Ta-W-Mo compound Ta3W3Mo2 [Immm], -1.2% uniaxial deformation along [001] / WC / DOS near E_F (about ±0.2 eV): 0.480 states/eV per atom
MgHg2SSe2 [P3m1], using the MgCd2SSe2 cell parameters / r2SCAN meta-GGA / DOS near E_F (about ±0.2 eV): 0.334 states/eV per atom
Zr-Ag-Ni-In compound Zr2AgNi3In2 [P-4m2], -1.5% uniaxial deformation along [001] / DFT-LDA / DOS near E_F (about ±0.2 eV): 0.675 states/eV per atom
CdSnGePAs [P1] / optB86b-vdW / DOS near E_F (about ±0.2 eV): 0.097 states/eV per atom
scandium palladium boride ScPd3B [Pm-3m], using the LaPd3B cell parameters / DFT (PBEsol) / DOS near E_F (about ±0.2 eV): 0.779 states/eV per atom / Hill shear modulus: 11.47 GPa / Young's modulus (Voigt–Reuss–Hill average): 33.03 GPa / elastic stiffness coefficient c11: 159.0 GPa / elastic stiffness coefficient c12: 57.80 GPa / elastic stiffness coefficient c44: 1.20 GPa
2H-NbS2 / HSE06+D3(BJ) / DOS near E_F (about ±0.2 eV): 0.711 states/eV per atom / Hill shear modulus: 30.74 GPa / Young's modulus (Voigt–Reuss–Hill average): 79.76 GPa / energy relative to the R3m phase: 5.80 meV per atom / ν (Hill average): 0.297
Mn-Fe-Pd-Ni compound MnFe3Pd3Ni [Pmm2] / DFT (PBEsol) / DOS near E_F (about ±0.2 eV): 0.696 states/eV per atom / spin polarization near the Fermi level: -54.31 % / highest spin moment of any atom: 3.420 Bohr magnetons
Fe-Ni compound Fe3Ni [Immm], P = 2 GPa / DFT-LDA / DOS near E_F (about ±0.2 eV): 1.170 states/eV per atom / average band velocity magnitude at E_F: 2.443 10⁵ m/s / spin polarization near the Fermi level: -40.34 % / highest spin moment of any atom: 2.499 Bohr magnetons
La-Mn-Zn-Sn compound La2Mn3ZnSn4 [P-4m2], using the La2Mn3ZnGe4 cell parameters / BEEF-vdW / DOS near E_F (about ±0.2 eV): 0.663 states/eV per atom / spin polarization near the Fermi level: -30.86 % / highest spin moment of any atom: 2.888 Bohr magnetons
Ru-Ni-Al compound RuNiAl2 [P4/mmm], (100) in-plane biaxial strain of +1% / v2-sregTM / DOS near E_F (about ±0.2 eV): 0.225 states/eV per atom / average band velocity magnitude at E_F: 6.275 10⁵ m/s
iron cobalt boride FeCo3B4 [Pm], -1.5% uniaxial deformation along [010] / DFT (PBEsol) / DOS near E_F (about ±0.2 eV): 0.535 states/eV per atom / spin polarization near the Fermi level: -41.87 % / highest spin moment of any atom: 0.851 Bohr magnetons / ΔE vs. the undeformed cell: 1.731 meV per atom / uniaxial tensile stress (negative in compression): -4.986 GPa
Zr3TiNb2Ge4 [Amm2] / r2SCAN meta-GGA / DOS near E_F (about ±0.2 eV): 0.442 states/eV per atom
Pd-Au-Ni-Sn compound Pd2AuNiSn4 [P-3m1] / DFT-LDA / DOS near E_F (about ±0.2 eV): 0.437 states/eV per atom
Nb-Ir-Ga compound NbIrGa5 [P4/mmm], P = 15 GPa / rev-vdW-DF2 / DOS near E_F (about ±0.2 eV): 0.433 states/eV per atom
Cu3AsSe4 [I-42m] / mBEEF / DOS near E_F (about ±0.2 eV): 0.228 states/eV per atom
Hf-Zr-In compound Hf3Zr2In3 [Immm], using the Hf3Ti2In3 cell parameters / SOGGA / DOS near E_F (about ±0.2 eV): 0.781 states/eV per atom
Ca-Rh-Zn compound Ca2Rh3Zn [R-3m], +2% uniaxial deformation along [0001] / r2SCAN meta-GGA / DOS near E_F (about ±0.2 eV): 0.851 states/eV per atom / ΔE vs. the undeformed cell: 3.457 meV per atom / uniaxial tensile stress (negative in compression): 3.027 GPa
Ti2WP2 [P4/mbm] / r2SCAN meta-GGA / DOS near E_F (about ±0.2 eV): 0.498 states/eV per atom / Hill shear modulus: 110.8 GPa / Young's modulus (Voigt–Reuss–Hill average): 277.7 GPa / elastic stiffness coefficient c11: 335.4 GPa / elastic stiffness coefficient c12: 99.86 GPa / elastic stiffness coefficient c13: 131.8 GPa
iron arsenide Fe3As [P63/mmc], 120° spin configuration / SOGGA / DOS near E_F (about ±0.2 eV): 1.499 states/eV per atom / highest spin moment of any atom: 1.431 Bohr magnetons / total energy with respect to the ferromagnetically initialised state: 131.7 meV per Fe atom
Ru-Ir-Ni compound RuIr6Ni [P4/mmm] / PBEsol+SOC / DOS near E_F (about ±0.2 eV): 1.040 states/eV per atom
IrO2 [P42/mnm], +3.38% shear strain between [100] and [001] / r²SCAN+SOC / DOS near E_F (about ±0.2 eV): 0.457 states/eV per atom / ΔE vs. the undeformed cell: 4.384 meV per atom / stress in shear: 3.901 GPa
cadmium rhodium silicide CdRhSi2 [P4/nmm] / v2-sregTM / DOS near E_F (about ±0.2 eV): 0.301 states/eV per atom
ordered Tl2S0.5Se0.5 [C2/m], (010) in-plane biaxial strain of -1.6% / HSE06 hybrid DFT / DOS near E_F (about ±0.2 eV): 0.043 states/eV per atom
V4Mo3Co2 [P-3m1], at 8 GPa / MS1 / DOS near E_F (about ±0.2 eV): 1.093 states/eV per atom
Ta-Mo compound Ta4Mo3 [C2/m], (001) in-plane biaxial strain of +1% / DFT (PBEsol) / DOS near E_F (about ±0.2 eV): 0.692 states/eV per atom / ΔE vs. the undeformed cell: 3.905 meV per atom / average in-plane normal stress (+ tensile, − compressive): 3.848 GPa
NpAsTe [P4/nmm] / PBEsol+SOC / DOS near E_F (about ±0.2 eV): 1.985 states/eV per atom / highest spin moment of any atom: 3.164 Bohr magnetons / largest absolute orbital contribution to an atom's magnetic moment: 3.363 Bohr magnetons
yttrium manganese carbide YMn2C2 [I4/mmm] / DFT (PBEsol) / DOS near E_F (about ±0.2 eV): 0.821 states/eV per atom / spin polarization near the Fermi level: 3.95 % / highest spin moment of any atom: 0.521 Bohr magnetons / MAE per atom (> 0 for easy axis): 0.020 meV per atom / magnetocrystalline anisotropy constant K (K > 0 for an easy axis): 0.278 MJ/m³ / m_L (most magnetic element): 0.006 Bohr magnetons
chromium platinum phosphide CrPt5P [P4/mmm] / DFT-LDA / DOS near E_F (about ±0.2 eV): 0.821 states/eV per atom / spin polarization near the Fermi level: 83.79 % / highest spin moment of any atom: 2.696 Bohr magnetons / m_L (most magnetic element): 0.142 Bohr magnetons
Ru-Co-Cu-Al compound RuCo2CuAl4 [R-3m] / DFT-LDA / DOS near E_F (about ±0.2 eV): 0.675 states/eV per atom
chromium iron gallium nitride Cr2FeGaN [P4/mmm], +2.4% biaxial (001) strain at constant perpendicular cell length / DFT (PBEsol) / DOS near E_F (about ±0.2 eV): 0.863 states/eV per atom / spin polarization near the Fermi level: -7.30 % / highest spin moment of any atom: 1.493 Bohr magnetons / MAE per atom (> 0 for easy axis): -0.010 meV per atom / magnetocrystalline anisotropy constant K (K > 0 for an easy axis): -0.148 MJ/m³ / m_L (most magnetic element): 0.066 Bohr magnetons
La-Au-In compound LaAu4In3 [P4/mmm] / DFT (PBEsol) / DOS near E_F (about ±0.2 eV): 0.492 states/eV per atom
Ba-Cd-Au-Zn compound Ba2CdAuZn4 [Pm], using the Ca2CdAuZn4 cell parameters / r2SCAN meta-GGA / DOS near E_F (about ±0.2 eV): 0.486 states/eV per atom